DFT results

[r2SCAN with spin–orbit coupling] rubidium hexafluoroplatinate(IV) [P-3m1, No. 164]: SO split-off energy = 0.68 eV, valence-band spin-splitting energy = 0.00 meV, valence-band spin-splitting coefficient α = 0.00 eV Å, spin-splitting energy ΔE (CB) = 0.00 meV, spin-splitting parameter α of the conduction band = 0.00 eV Å
[HSE06] CuTeF6 [C2/c]: calculated bandgap = 3.1 eV
[r2SCAN] BaCuIr2 [R3m, No. 160]: μ_0M_s = 0.13 T, spin polarization ratio at the Fermi level = -41 %
[r2SCAN] Li2Na2SSe [P4mm, No. 99]: energy above hull (E_hull) = 13 meV per atom, cohesive energy = 3.17 eV/atom, D_calc = 2.53 g/cc
[r2SCAN] Ag4Au4Ca3 [Immm, No. 71]: average QTAIM charge of Ca = 1.47 e, average QTAIM charge of Ag = -0.18 e, average QTAIM charge of Au = -0.92 e
[r2SCAN+U] BaMn2O11Ru4 [C2/c, No. 15]: stiffness coefficient c44 = 67.4 GPa, stiffness coefficient c55 = 73.8 GPa, stiffness coefficient c66 = 66.9 GPa, stiffness coefficient c15 = 3.5 GPa, stiffness coefficient c25 = 10.6 GPa, stiffness coefficient c35 = -0.9 GPa
[r2SCAN] AgAu4Ga3Sr2 [P-4m2, No. 115]: DOS(E_F) (with SOC) = 0.41 per eV per atom
[HSE06] CeK3Se8Y3 [R-3m, No. 166]: calculated bandgap = 2.0 eV
[r2SCAN+rVV10] CdCs2GeS4 [Fddd, No. 70]: energy above hull (E_hull) = 43 meV per atom, cohesive energy = 3.43 eV/atom, D_calc = 3.78 g/cc
[r2SCAN] Li2Tl2IrO6 [C2/m]: Drude plasma energy ħΩ_p = 1.43 eV, rms band velocity at the Fermi level = 1.95 ×10⁵ m/s, product of resistivity and mean free path = 59.0 ×10⁻¹⁶ Ω m², minimum unscreened plasma frequency = 0.36 eV, ω_p,max = 1.78 eV, product of resistivity and electron mean free path along the most favourable axis = 36.8 ×10⁻¹⁶ Ω m²
[HSE06] AsCl6CuRb2 [Fm-3m, No. 225]: calculated lowest direct bandgap = 2.74 eV, calculated band-gap energy (incl. SOC) = 1.45 eV
[r2SCAN] Al5Ti3 [Pmmm, No. 47]: partial DOS of Ti 3d states at E_F per eV and Ti atom = 1.04, partial DOS of Al 3p states at E_F per eV and Al atom = 0.13
[r2SCAN] MnNiIrGa [I-4m2]: heat of formation = -0.5 eV/atom
[r2SCAN] Ni3PdY4 [Pmm2, No. 25]: density of states at the Fermi level = 0.69 per eV per atom
[r2SCAN+U] CoO3Yb [Pnma, No. 62]: number of electrons in occupied 5d states per Yb atom = 1.1, Yb 5d-band center vs. VBM (occupied states) = -3.53 eV, number of electrons in occupied 4f states per Yb atom = 13, Yb 4f-band center vs. VBM (occupied states) = -1.43 eV, number of electrons in occupied 3d states per Co atom = 7.1, Co 3d-band center vs. VBM (occupied states) = -2.63 eV
[r2SCAN] Bi2CuO6Ta [P2_1/c, No. 14]: heat of formation = -1.8 eV/atom